We ran r2SCAN+rVV10 on the etch step (*O)2SiF2 + ClF3(g) → (*O)SiF3 + *OClF2 (ClF3 breaking the Si-O back bond; once the site has reacted with 1 HF) on low-cristobalite SiO2(101) surface with 4.9 F per 100 Å² (1.63 nm² cell) (remark: this method missed its lab check on barriers; a lower path may exist; other bonds change too) and found that its Ea (reverse) is 0.80 eV.